DFT results

| crystal | symmetry | case | theory | remark | result |
|---|---|---|---|---|---|
| amorphous HfO2 with 6.7 OH/nm² | - | reaction Mo(C6H6)2 → Mo(C6H6)* + C6H6, surface cell area 1.19 nm² | optB88-vdW//r2SCAN+rVV10 | r2SCAN+rVV10 missed its lab check on barriers; a lower path may exist; one patch of a glass that a learned potential made; the saddle covers only part of the step; the saddle may be that of another motion | Ea from the adsorbed state 1.61 eV |
| amorphous InGaZnO_x (In/Ga/Zn molar ratio 4/2/3) | - | O atom (bonded to 1 In and 2 Ga; 2.97 Å from the defect) at interstitial H (charge +1; as a hydroxyl; nearest metals Zn at 2.5 Å, Zn at 2.5 Å, In at 2.5 Å, Ga at 2.8 Å and Ga at 2.8 Å) | DFT (r2SCAN) | not checked against measurements; a learned potential made the glass; without the cell's charged background, about 0.2 eV higher per unit of positive charge; with the core hole its sign may differ | initial-state O 1s core-level binding energy shift relative to the O average in the defect-free film 0.03 eV; defect-induced initial-state shift in the O 1s binding energy of the same atom 0.04 eV |
| Sn on W's site in amorphous W4N | - | mean over sites | RPBE on r2SCAN geometries | not checked against measurements; a learned potential made the glass; only 2 sites gave a value; sites were chosen for an easy hop of the host's atom | binding energy to a neighboring W vacancy (positive = attractive) 0.88 eV |
| monoclinic P21/c HfO2 with uncompensated V_O on 1.56% of the O sites | - | Hf32O63 supercell in its lowest-energy orientation, clamped to the +2% biaxially strained (111) plane of the polar phase | DFT (LDA) | not checked against measurements | shortest pseudocubic lattice parameter 4.880 Å; intermediate pseudocubic lattice parameter 5.034 Å; maximum pseudocubic lattice parameter 5.263 Å |
| interstitial H in amorphous Ga2O3 | - | charge +1, as a hydroxyl whose O is bonded to Ga at 1.89 Å, Ga at 1.92 Å, with the next O 2.11 Å from H | DFT (r2SCAN) | a learned potential made the glass; this method's wavenumbers just missed their lab check | harmonic ν(O-H) 3599 cm-1; R_O-H 0.973 Å; H Bader charge 0.61 e |
| NiSi2 | Fm-3m | slip along [100] on the (001) plane, glide plane in the 1.35 Å interlayer gap | DFT (r2SCAN) | not checked against measurements | unstable stacking energy, atoms relaxed only perpendicular to the fault plane 1725 mJ/m²; fraction of the full slip at which the generalized stacking fault energy peaks, relaxed only along the normal 0.38; τ_max (relaxed only along the normal) 16.80 GPa |
| 3-layer WS2 with AbA BcB AbA stacking | - | sites labeled bottom to top, uppercase for anions, external vertical field D/ε0, upward taken as positive, frozen geometry, potential in the vacuum above minus that below, external linear potential removed | DFT (LDA) | not checked against measurements | potential step ΔV under a vertical field of 2 V/nm 3104.9 mV |
| K–Os pair (neutral atoms, isolated) | - | unrestricted formalism, lowest electronic state obtained | scalar-relativistic r2SCAN | - | number of excess majority-spin electrons at a distance of 0.3 Å 1; number of excess majority-spin electrons at a distance of 0.35 Å 1; number of excess majority-spin electrons at a distance of 0.4 Å 1; number of excess majority-spin electrons at a distance of 0.45 Å 1; number of excess majority-spin electrons at a distance of 0.5 Å 1; number of excess majority-spin electrons at a distance of 0.6 Å 1 |
| the gas-phase dissociative ionization e⁻ + ReO2(NH2) → ReO(NH2) + O⁺ + 2 e⁻ | - | - | ωB97M-V//ωB97X-D3(BJ) | not checked against measurements | thermodynamic threshold (T = 0 K) 20.84 eV |
| an extra Na atom in organosilicate glass (SiCOH) with CH2 as a quarter of its bridges | - | charge +1, mean over cells | DD-PBE0 on r2SCAN geometries | not checked against measurements; the glass is a bond-switching model | ΔE‡ for 10 Å migration from the lowest-energy site 0.70 eV |
| elementary step Ti(NH3)Cl4* → TiCl4* + NH3* on TiN(100) with mixed N/Ti termination | - | - | harmonic transition-state theory on RPBE//rev-vdW-DF2 | only an estimate, as no saddle converged | log10 k_fwd (s⁻¹) at 200 °C 8.5; log10 k_fwd (s⁻¹) at 300 °C 9.6; log10 k_fwd (s⁻¹) at 400 °C 10.3 |
| amorphous In-Ga-Zn oxide (In:Ga:Zn = 5:1:3) | - | In atom (bonded to 6 O at 2.11 to 2.35 Å), defect-free, quenched sample 2 | r2SCAN with semicore states | such values missed their lab check, which had only other elements; a learned potential made the glass; the sign means little, as η is near 1 | ¹¹⁵In quadrupole coupling C_Q (eQV_zz/h) 140 MHz |
| Ti-substituted Pca2₁ HfO2, 6.25% of cation sites | - | (001)-oriented film, ε = +2% (biaxial), one Hf30Ti2O64 special quasirandom structure, monodomain, x1 along the long cell axis, x3 along P referenced to fluorite | DFT (LDA) | not checked against measurements | second-order elastic constant C11 254 GPa; second-order elastic constant C22 368 GPa; second-order elastic constant C33 354 GPa; second-order elastic constant C23 104 GPa; second-order elastic constant C13 66 GPa; second-order elastic constant C12 68 GPa |
| the gas-phase reaction SbH2(nPr) → SbH + C3H8 | - | - | transition-state theory on ωB97M-V//PBE0-D3(BJ) | not checked against measurements; the products need a change of spin | log10 of the HPL rate constant k∞ in s⁻¹ at 200 °C -6.6; log10 of the HPL rate constant k∞ in s⁻¹ at 300 °C -3.1; log10 of the HPL rate constant k∞ in s⁻¹ at 400 °C -0.6 |
| amorphous InGaZnO_x (In/Ga/Zn molar ratio 10/1/1) | - | Ga atom (bonded to 5 O; 3.50 Å from the defect) at interstitial H (charge -1; as H on metal; nearest metals Zn at 1.8 Å, In at 2.0 Å, In at 2.1 Å, Zn at 3.2 Å and In at 3.3 Å) | DFT (r2SCAN) | such values missed their lab check; a learned potential made the glass; usually not the lowest form at this charge | gallium-71 quadrupolar coupling C_Q 21.5 MHz; electric field gradient asymmetry parameter 0.24 |
| bare MgO(100) | - | etch step CHF3(g) → CHF2 (on 1 Mg and 1 O) + F (on 1 Mg) (CHF3 breaking its C-F bond), 1.41 nm² cell | HSE06-D3(BJ)//r2SCAN+rVV10 | - | computed initial thin-slab band gap including surface states 4.87 eV; HOMO level of the slab before the etch step (E_vac = 0) -6.11 eV; LUMO level of the slab before the etch step (E_vac = 0) -1.24 eV; computed E_gap (thin slab, incl. surface states, TS) 4.41 eV; computed electronic band gap of the product-adsorbed thin slab, with surface states included 4.86 eV |